Crystal  Case  Method  Remark  C 1s core-electron binding energy (CEBE) from the adsorbate-free substrate's vacuum level on a scale anchored to one measured line [eV]
(101) surface of α-cristobalite SiO$_2$ with a single-silanol density of 4.9 nm⁻²  C atom (in a molecule with no bond to the surface; bonded to H and 2 C) of intact adsorbed 2,2,6,6-tetramethyl-3,5-heptanedione (enol), surface coverage 0.61 nm⁻²  PBEsol ΔSCF on r2SCAN+rVV10 geometries  its lab check passed, but had no case like this  290.27